DFT results

[r2SCAN meta-GGA] Ca2RhCu3 in R-3m, no. 166: mean atomic volume = 16.8 Å3/atom
[r²SCAN+rVV10] RbBr4 in P1: total magnetic moment per atom = 0.00 μ_B/atom
[r2SCAN meta-GGA] FePd6Bi in P4/mmm, no. 123: formation enthalpy = -0.19 eV/atom
[r2SCAN meta-GGA] Cr4Al in I4/m, no. 87: modulus of rigidity (G) = 127 GPa, modulus of elasticity in tension = 278 GPa
[r2SCAN meta-GGA] B2 nickel monoaluminide: total magnetic moment per atom = 0.00 μ_B/atom
[r2SCAN meta-GGA] Fe13Ge3 in Pm-3m, (100) surface: E_surf = 1.86 J m-2
[r²SCAN+rVV10] Sb2Se in P-3m1: total magnetic moment per atom = 0.00 μ_B/atom
[r2SCAN meta-GGA] LaPd2GeSb in P4/nmm, no. 129: formation enthalpy = -0.96 eV/atom
[r2SCAN meta-GGA] K3PtH5 in P4/mbm, no. 127: modulus of rigidity (G) = 11 GPa, modulus of elasticity in tension = 27 GPa
[r²SCAN+rVV10] SrInI3 in Cmcm, no. 63: mean atomic volume = 41.9 Å3/atom
[derived from the RPA on the spins' coupling (on r²SCAN+U's orbitals)] CaMnSe2 in R-3m, no. 166 (remark: too small to rank the orders): ΔE_RPA = E(FM) − E(lowest antiparallel order) = 1 meV per magnetic atom
[HSE06 with spin-orbit coupling] Rb3TaTe3Se in R3m, no. 160: calculated bandgap energy = 2.02 eV
[r2SCAN meta-GGA] K2Sr(SO4)2 in R-3m: total magnetic moment per atom = 0.00 μ_B/atom
[r2SCAN meta-GGA] Dy3FeSi2 in Pnma: mean atomic volume = 21.9 Å3/atom
[diffusion Monte Carlo on cohesion (with LDA's fixed nodes)] cesium hydrogen monofluorophosphate in P-1, no. 2: diffusion Monte Carlo cohesive energy = 4.54 eV/atom
[r2SCAN meta-GGA] Ba8Mn8O21 in Pm, no. 6: volumetric mass density = 5.99 g/cm^3, energy relative to competing phases = 0 meV atom⁻¹, cohesive energy (E_coh) = 5.35 eV/atom